## a Ga dangling bond (backed by three As) near the interface of Al2O3 on In0.5Ga0.5As(110), 1.1 Å into the In0.5Ga0.5As from interface 1, the upper (110) face of In0.5Ga0.5As against Al2O3
HSE results
remark: one site in one model; one charge is only metastable; a charge may be bound only by the small cell; this method failed its lab check on Si and SiC; includes rebonding
mass-weighted displacement ΔQ between the charge states (+1/-1): 13.6 amu^½ Å

## monoclinic InGaZnO4 (P2/m), Ga-site Mn, ordered cation arrangement, net magnetization 2 μB (q = +2), 3 μB (q = +1)
HSE results
mass-weighted displacement ΔQ between the charge states (+2/+1): 2.49 amu^½ Å
largest displacement of an atom between the charge states (+2/+1): 0.16 Å

## β-Si3N4 (P63/m), As on N's site, on the N site with 3 Si neighbours at a mean 1.74 Å, net spin 1 μB at charge -1 and 0 μB at charge -2, in a metastable form at charge -1
HISS results
remark: one charge is never the lowest (negative U)
mass-weighted displacement ΔQ between the charge states (-1/-2): 2.20 amu^½ Å
largest displacement of an atom between the charge states (-1/-2): 0.33 Å

## monoclinic ZrO2 (P21/c), Li on Zr's site, net spin 1 μB at charge -2 and 0 μB at charge -3
DD-r2SCAN results
remark: one charge is never the lowest (negative U)
mass-weighted displacement ΔQ between the charge states (-2/-3): 2.46 amu^½ Å
largest displacement of an atom between the charge states (-2/-3): 0.28 Å

## diamond-cubic Ge (Fd-3m), substitutional Cr dopant, total magnetization (μB): 3 for q = -1, 4 for q = -2
DD-r2SCAN results
remark: one charge would lose its carrier to a band; this level is far from its measurements
mass-weighted displacement ΔQ between the charge states (-1/-2): 2.96 amu^½ Å
largest displacement of an atom between the charge states (-1/-2): 0.15 Å

## H interstitial close to the Si(001)/Si3N4 interface, 1.6 Å into the Si from interface 2, bonded to 2 Si at charge +1, bonded to 1 Si at charge -1
HSE results
remark: one site in one model; this method missed its lab check; includes rebonding
mass-weighted displacement ΔQ between the charge states (+1/-1): 6.7 amu^½ Å

## zinc-blende GaP, Ga-site Tc, total magnetization (μB): 0 for q = 0, 1 for q = -1
DD-r2SCAN results
mass-weighted displacement ΔQ between the charge states (0/-1): 1.92 amu^½ Å
largest displacement of an atom between the charge states (0/-1): 0.14 Å

## α-quartz SiO2 (P3221), C on O's site, net spin 1 μB at charge +1 and 2 μB at charge 0, in a metastable form at charge +1
r²SCAN results
remark: one charge is never the lowest (negative U)
mass-weighted displacement ΔQ between the charge states (+1/0): 2.18 amu^½ Å
largest displacement of an atom between the charge states (+1/0): 0.22 Å

## monoclinic HfO2 (P21/c), Au on Hf's site, net spin 0 μB at charge -3 and 1 μB at charge -4
HISS results
remark: it has rearranged away from the named sites; one charge is never the lowest (negative U)
mass-weighted displacement ΔQ between the charge states (-3/-4): 7.09 amu^½ Å
largest displacement of an atom between the charge states (-3/-4): 0.56 Å

## diamond cubic Si (Fd-3m), interstitial Ge, overall spin moment 1 μB when the defect charge is +1, 0 μB when it is 0, metastable arrangement when it is +1
r²SCAN results
remark: one charge is never the lowest (negative U)
mass-weighted displacement ΔQ between the charge states (+1/0): 4.92 amu^½ Å
largest displacement of an atom between the charge states (+1/0): 0.65 Å

## alpha-Al2O3, O-site Br, total magnetization (μB): 0 for q = +5, 1 for q = +4
HISS results
remark: it has rearranged away from the named sites; one charge is never the lowest (negative U); an unsure charge correction
mass-weighted displacement ΔQ between the charge states (+5/+4): 3.03 amu^½ Å
largest displacement of an atom between the charge states (+5/+4): 0.28 Å

## wurtzite GaN (P63mc), Sn on Ga's site next to a vacancy of Ga, net spin 1 μB at charge -1 and 0 μB at charge -2
HISS results
mass-weighted displacement ΔQ between the charge states (-1/-2): 1.69 amu^½ Å
largest displacement of an atom between the charge states (-1/-2): 0.11 Å

## Si2N2O (Cmc21), vacancy of N, net spin 1 μB at charge 0 and 0 μB at charge -1
HSE results
remark: the same atoms are lower as another defect
mass-weighted displacement ΔQ between the charge states (0/-1): 1.98 amu^½ Å
largest displacement of an atom between the charge states (0/-1): 0.22 Å

## wurtzite ZnO (P63mc), Mn on Zn's site, net spin 4 μB at charge +1 and 5 μB at charge 0
HISS results
mass-weighted displacement ΔQ between the charge states (+1/0): 1.71 amu^½ Å
largest displacement of an atom between the charge states (+1/0): 0.24 Å

## O dangling bond (backed by one Si) near the interface of SiO2 on Si(111), in the amorphous SiO2, 4.2 Å away from interface 1
HSE results
remark: one site in one model; one charge is only metastable; the defect moves or rebonds away from this site; this method missed its lab check; includes rebonding
mass-weighted displacement ΔQ between the charge states (+1/-1): 8.5 amu^½ Å

## zinc-blende Si0.5Ge0.5, Si-site Se, ordered alloy, total magnetic moment 0 μB for q = +2 and 1 μB for q = +1
HISS results
mass-weighted displacement ΔQ between the charge states (+2/+1): 0.60 amu^½ Å
largest displacement of an atom between the charge states (+2/+1): 0.02 Å

## H interstitial close to the Si(001)/Si4O5N2 interface, 8.2 Å into the Si from interface 2, bonded to 2 Si at charge +1, bonded to 1 Si at charge -1
HSE results
remark: one site in one model; this method missed its lab check; includes rebonding
mass-weighted displacement ΔQ between the charge states (+1/-1): 4.8 amu^½ Å

## 4H-SiC, Si-site Hg, hexagonal Si site, spin moment 3 μB in charge state +1 and 2 μB in charge state 0
HISS results
mass-weighted displacement ΔQ between the charge states (+1/0): 1.21 amu^½ Å
largest displacement of an atom between the charge states (+1/0): 0.07 Å

## an O vacancy near the interface of amorphous Al2O3 on amorphous InGaZn4O7, 0.7 Å into the amorphous Al2O3 from interface 1, at a site bonded to 2 Al + 1 Zn
HSE results
remark: one site in one model; one charge is only metastable; includes a wider rearrangement of the stack; not converged with the cell's size; a lower structure may be missing; this method missed its lab check; includes rebonding
mass-weighted displacement ΔQ between the charge states (+2/0): 14.4 amu^½ Å

## V_O centre in the near-interface region of the SiO2/4H-SiC(1-100) system, interface 2, depth 5.5 Å into a-SiO2, 2 silicon neighbors
HSE results
remark: one site in one model; one charge is only metastable; this method missed its lab check; includes rebonding
mass-weighted displacement ΔQ between the charge states (+1/0): 9.1 amu^½ Å

## interstitial H near the interface of SiO2 on Si0.75Ge0.25(110) strained to Si, 5.2 Å into the amorphous SiO2 from interface 2, bonded to 1 O at charge +1, bonded to 1 Si at charge -1
HSE results
remark: one site in one model; one charge is only metastable; this method missed its lab check; includes rebonding
mass-weighted displacement ΔQ between the charge states (+1/0): 6.1 amu^½ Å

## hexagonal La2O3, La vacancy defect, overall spin moment 1 μB when the defect charge is 0, 0 μB when it is -1, metastable arrangement when it is 0
DD-r2SCAN results
remark: the same atoms are lower as another defect
mass-weighted displacement ΔQ between the charge states (0/-1): 3.78 amu^½ Å
largest displacement of an atom between the charge states (0/-1): 0.28 Å

## interstitial H near the a-HfO2/a-InGa3Zn2O8 interface, z = 3.4 Å into a-HfO2 (z = 0 at interface 2), nearest bonded atoms 1 O at q = +1 and 2 Hf at q = -1
HSE results
remark: one site in one model; one charge is only metastable; this method missed its lab check; includes rebonding
mass-weighted displacement ΔQ between the charge states (+1/-1): 8.6 amu^½ Å

## beta-Ga2O3, Ga vacancy defect, 4-fold O-coordinated Ga site, mean distance 1.84 Å, total magnetic moment 2 μB for q = -1 and 1 μB for q = -2, metastable configuration for q = -1
DD-r2SCAN results
remark: one charge is never the lowest (negative U)
mass-weighted displacement ΔQ between the charge states (-1/-2): 2.56 amu^½ Å
largest displacement of an atom between the charge states (-1/-2): 0.15 Å